When the HfTiNi<sub>2</sub>(100) surface (P2<sub>1</sub>/m, monoclinic) (9.5 Å slab) is calculated with HSE06 (remark: doubtful: it includes the strain energy of another functional's geometry), the surface energy is 1.8 J/m².
We ran HSE06 on the (110) surface of BaAgAsTe3 (P21/m) (7.8 Å film) and found that its electron affinity is 3.1 eV.
We ran LDA on a neutral Cl-site vacancy (1-fold site) in TlZnCl<sub>3</sub> (C2/m, monoclinic) (30-atom supercell, referenced to the pure elements) (remark: doubtful: it includes the strain energy of another functional's geometry) and found that its formation energy is 3.8 eV.
We ran PBEsol on a substitutional O impurity at the B site in AlB2-type yttrium diboride (P6/mmm, hexagonal) (site fraction 1/16) and found that its substitution energy is -2.1 eV.
We ran r2SCAN on the (11-20) surface of Co4PdNi (P3m1) (7.6 Å film) and found that its computed band gap is 0.0 eV.
We ran PBEsol on the ScAgTe<sub>2</sub>(11-20) surface (R3m, rhombohedral) (4.2 Å slab) and found that its surface energy is 0.3 J/m².
We ran r2SCAN on a neutral As-site vacancy (4-fold site) in Sr<sub>2</sub>Pd<sub>4</sub>PAs<sub>3</sub> (P-4m2, tetragonal) (40-atom supercell) and found that its density of states within about 0.4 eV of the Fermi level is 0.496 states/eV per atom.
We ran r2SCAN on the tantalum nitride(110) surface (I4<sub>1</sub>md, tetragonal) (9.2 Å slab) and found that its surface energy is 3.2 J/m².
We ran HSE06 on the CaLa<sub>2</sub>Zn(110) surface (P4mm, tetragonal) (7.7 Å slab) and found that its density of states within about 0.2 eV of the Fermi level is 0.810 states/eV per atom.
When the Ni<sub>8</sub>Sn<sub>2</sub>Sb(001) surface (Immm, orthorhombic) (16.4 Å slab) is calculated with HSE06 (remark: doubtful: it includes the strain energy of another functional's geometry), the surface energy is 1.8 J/m².
When BaMg<sub>2</sub>AuAg (I4mm, tetragonal) is calculated with HSE06, the computed band gap is 0.0 eV.
When the BaMg<sub>2</sub>Ge<sub>2</sub>(100) surface (I4/mmm, tetragonal) (4.6 Å slab) is calculated with PBEsol, the surface energy is 0.8 J/m².
When a substitutional Cd impurity at the Pb site (site 1 of 4) in Pb<sub>4</sub>Sn<sub>3</sub>S<sub>6</sub>Se (Cm, monoclinic) (site fraction 1/12) is calculated with HSEsol+SOC, the computed widest gap near the Fermi level is 0.212 eV and the computed gap between filled and empty levels is 0.212 eV.
We ran PET-OMAD-S (machine-learned potential) on the KLiTlSb(11-20) surface (R3m, rhombohedral) (4.7 Å slab) and found that its surface energy is 0.3 J/m².
When a substitutional Zr impurity at the Cu site in alpha-copper gallium oxide (with 14.3% zirconium) is calculated with r2SCAN (remark: doubtful: the moment doesn't fit the electron count, so bands are partly filled on this k-mesh), the net spin moment of the cell is 2.544 μB and the largest spin moment on one atom is 0.576 μB.
We ran N12 on a substitutional Cd impurity at the Zn site in CaZnF<sub>5</sub> (C2/c, monoclinic) (site fraction 1/4) and found that its density of states within about 0.4 eV of the Fermi level is 0.957 states/eV per atom.